First-principles data

Task: estimate the r²SCAN+rVV10 result for a free-standing (110) film of 7 cation layers cut from zinc blende (F-43m) GaN (indexed on a 4.5 × 4.5 × 4.5 Å cell, bare) (remark: not checked against measurements).
Answer: surface stress along the cell's 3.18 Å edge (positive if tensile) -0.98 N/m, surface stress perpendicular to the cell's 3.18 Å edge (positive if tensile) -0.07 N/m and magnitude of the shear surface stress along the cell's 3.18 Å edge 0.00 N/m